First-principles data

1. bare Mo(110) vs. amorphous Si3N4 (4.3 nm⁻² NH2, 4.3 nm⁻² NH), initial uptake of Mo(CO)6 after the inhibitor (dimethylamino)trimethylsilane (100 Pa; a layer with a one-molecule gap in each cell wherever it stays), precursor at 10 Pa: transition-state theory on r2SCAN+rVV10 (no better than guessing on published processes) (remark: this method missed its lab check on sticking probabilities; first steps on ideal surfaces, not a film's selectivity; one patch of a glass that a learned potential made; the slab has a lower form; this approach missed its lab check on selectivity; uptake on Mo(110) may be too high) log10 of the uptake rate on Mo(110) over that on Si3N4 (150 °C) 11.8, log10 of the uptake rate on Mo(110) over that on Si3N4 (250 °C) 10.3, log10 of the uptake rate on Mo(110) over that on Si3N4 (350 °C) 9.3